Simulation summary

tetragonal Rh4Fe (I4/m) by MACE-MPA-0 (machine-learned potential) (remark: not the ground state) → formation enthalpy 0.0 eV per atom
cubic MgZnNa2F6 (Fm-3m) by PET-MAD-S 1.6 (machine-learned potential) → formation enthalpy -3.1 eV per atom
rhombohedral AuPbAs (R3m) by LDA (remark: doubtful: it includes the strain energy of another functional's geometry) → formation enthalpy 0.4 eV per atom
tetragonal Ag2CuSbS4 (I-42m) by r2SCAN+SOC → formation enthalpy -0.2 eV per atom